Calculated properties

According to r2SCAN+rVV10, a free-standing (101) film of 12 cation layers cut from polar orthorhombic (Pca21) ZrO2 (polar axis c, with 1 × (OH⁻ added on the positive face and H⁺ added on the negative face) per 37 Å² cell) (remark: not checked against measurements; sensitive to the arrangement of H; the k-mesh can miss a band edge) has an ionisation energy (polarization's positive face) of 6.24 eV, an ionisation energy (polarization's negative face) of 6.03 eV, an electron affinity (polarization's positive face) of 2.24 eV, an electron affinity (polarization's negative face) of 2.03 eV and a calculated band gap (counting any surface states) of 4.0 eV. According to HSE06 on r2SCAN+rVV10 geometries, free-standing wz-AlN(0001) (bulk space group P6_3mc, thickness of 4 cation layers) (bare, faces named by its polarization as cut) (remark: not checked against measurements; the film left that phase as it relaxed, and what it became depends on the search; the k-mesh can miss a band edge) has an ionisation energy (polarization's positive face) of 6.19 eV, an ionisation energy (polarization's negative face) of 6.20 eV, an electron affinity (polarization's positive face) of 1.10 eV, an electron affinity (polarization's negative face) of 1.12 eV and a calculated band gap (counting any surface states) of 5.1 eV.